Simulation summary

Formula, Symmetry, Functional, Result
GaSn2Br5, P-1, r²SCAN+rVV10 with independent particles and HSE06's gap, ion-clamped dielectric constant within the independent-particle approximation (IPA) 5.78; Vd 10.5; spread of the absorption onset energy E_onset between polarisations 0.18 eV; photovoltaic efficiency limit for an absorber thickness of 500 nm 2.4 %; abs. coeff. (589 nm) 0.00 per μm
CaPb2Po3, P-3m1, r²SCAN+rVV10, density ρ 8.34 g cm⁻³; energy relative to the most stable decomposition products 24 meV/atom; crystal binding energy relative to isolated atoms 3.37 eV atom⁻¹